DFT results

| Formula | Space group | System | Method | Least direct gap by G0W0 from r2SCAN [eV] | Excess of the least direct gap over the band gap by G0W0 from r2SCAN [eV] | expt. |
|---|---|---|---|---|---|---|
| WMoO6 | P1 | - | G0W0 from r2SCAN | 3.75 | 0.04 | - |
| B7Se3 | C2/m | start: r²SCAN | G0W0 from r2SCAN | 2.73 | 0.17 | - |
| K2NaP | P63/mmc | - | G0W0 from r2SCAN | 1.32 | 0.00 | - |
| B1 CaS | - | start: r²SCAN | G0W0 from r2SCAN | 5.33 | 0.91 | smallest direct gap = 5.3 eV |
| AgAlCl4 | I-4 | start: r²SCAN | G0W0 from r2SCAN | 6.57 | 0.16 | - |
| KPF6 | Cmc21 | start: r²SCAN | G0W0 from r2SCAN | 13.28 | 0.02 | - |
| Li2ZnTiO4 | Pmn21 | start: r²SCAN | G0W0 from r2SCAN | 6.89 | 0.11 | - |
| Cs2AgTaS4 | C2 | start: r²SCAN | G0W0 from r2SCAN | 4.24 | 0.09 | - |
| ferruccite (NaBF4) | Cmcm | - | G0W0 from r2SCAN | 14.30 | 0.28 | - |
| LuTaO4 | I41/a | start: r²SCAN | G0W0 from r2SCAN | 6.68 | 0.10 | - |
| Ta3Rh2IrSn3 | Imm2 | start: r²SCAN | G0W0 from r2SCAN | 1.62 | 0.27 | - |
| Ra3Cd2O3S2 | R3m | start: r²SCAN | G0W0 from r2SCAN | 3.27 | 0.47 | - |